First-principles data

* BaPtSnSi2 (I4mm): r²SCAN reflectivity (450 nm) 52 %, reflectivity (550 nm) 50 %, reflectivity (633 nm) 47 %, reflectivity (650 nm) 47 %
* orthorhombic BaLaCuSe3 (Pnma, #62): HSE calculated smallest direct band-gap energy Eg,dir 1.66 eV, calculated band gap including spin-orbit coupling 1.63 eV
* rhombohedral Fe4NiGa2 (R-3m, #166): r²SCAN (remark: metallic, and in good metals electrons carry most of the heat) B/G 2.12, longitudinal speed of sound 5.60 km/s, shear-wave speed cs 3.01 km/s, mean sound speed 3.36 km/s, TD 437 K, κ_min 1.2 W/(m·K)
* tetragonal ordered Sr0.5Ca0.5RhGe (P4mm, #99): r²SCAN mean Sr Bader volume 21.5 Å3, mean Ca Bader volume 15.9 Å3, mean Rh Bader volume 19.4 Å3, mean Ge Bader volume 27.4 Å3
* hexagonal BaZnSi (P-6m2, #187): r²SCAN D(EF) 0.26 per eV per atom
* cubic Zr3Pt3As4 (I-43d, #220): r²SCAN hydrostatic pressure coefficient of the energy gap 8.2 meV/GPa, calculated band gap volume deformation potential -1.25 eV, calculated direct-gap volume deformation potential aV -0.99 eV, bulk modulus of elasticity 154 GPa
* triclinic C17H16N2O3 (P-1, #2): r²SCAN+rVV10 N 2p orbital occupancy per atom 2.8, VBM-referenced center of mass of the occupied N 2p partial DOS -6.77 eV
* monoclinic CaYSc2Se4 (P2/m, #10): r²SCAN formation energy -1.96 eV atom⁻¹
* triclinic C20H16N4O4 (P-1, #2): r²SCAN+rVV10 mh* (14° from b*) 3.4 m_e, m* of holes at 15° from the c-axis 20 m_e
* cubic TiCoRuZn (F-43m, #216): r²SCAN mean Ti Bader volume 9.2 Å3, mean Co Bader volume 13.5 Å3, mean Ru Bader volume 18.3 Å3, mean Zn Bader volume 11.6 Å3
* cubic Rh2NiGa (Fm-3m, #225): r²SCAN plasma frequency ωp 4.65 eV, √⟨v_F²⟩ 3.44 ×10⁵ m/s, electrical resistivity times electron MFP 11.9 ×10⁻¹⁶ Ω m², spin polarisation of the current 55 %
* trigonal Sr3NiGe2O8 (P-3m1, #164): r²SCAN+U mean Sr Bader volume 16.6 Å3, mean Ni Bader volume 8.6 Å3, mean Ge Bader volume 7.5 Å3, mean O Bader volume 14.4 Å3